IrVSi₂ (No. 26); TPSS; DOS within ~0.2 eV of EF 0.470 states/eV per atom
PtVS₂Se₂ (No. 156); PBE+D3(BJ); DOS within ~0.2 eV of EF 0.480 states/eV per atom; spin polarisation near the Fermi level 67.87 %; largest single-site spin moment (m_max) 1.314 μB
fcc Ti; r2SCAN+D3(BJ)-ATM; DOS within ~0.2 eV of EF 1.532 states/eV per atom; average Fermi velocity 3.583 10⁵ m/s; E − E_bcc -63.06 meV per atom
ordered Na₀.₅Li₀.₅AuGe (No. 44), (100)-plane biaxial strain: +2.4%, cell clamped out of plane; r2SCAN; DOS within ~0.2 eV of EF 0.263 states/eV per atom; E(ε) − E(0) 8.213 meV per atom; average in-plane stress (tensile positive) 2.809 GPa
WZrSi₄ (No. 22); LDA; DOS within ~0.2 eV of EF 0.308 states/eV per atom
Ga₂Se₂Te, freestanding sheet; PBEsol; DOS within ~0.2 eV of EF 0.278 states/eV per atom
CuSnO2 (P4mm), +3% biaxial strain in the (001) plane; LDA; DOS within ~0.2 eV of EF 0.528 states/eV per atom; average Fermi velocity 2.918 10⁵ m/s; E(ε) − E(0) 18.13 meV per atom; average in-plane stress (tensile positive) 6.174 GPa
NbHf₂N₃ (No. 164); PBEsol; DOS within ~0.2 eV of EF 0.337 states/eV per atom
MoNb (No. 65), -1.5% biaxial strain parallel to (100); SCAN; DOS within ~0.2 eV of EF 0.594 states/eV per atom; average Fermi velocity 7.964 10⁵ m/s; E(ε) − E(0) 10.16 meV per atom; average in-plane stress (tensile positive) -6.588 GPa
MoNbN₂ (No. 194), at the lattice parameters of WMoN₂; PBEsol; DOS within ~0.2 eV of EF 0.309 states/eV per atom
TaGe₂ (No. 180), +3% [0001] uniaxial strain, lateral dimensions fixed; r2SCAN; DOS within ~0.2 eV of EF 0.398 states/eV per atom
IrPdSi (No. 189); PBE; DOS within ~0.2 eV of EF 0.640 states/eV per atom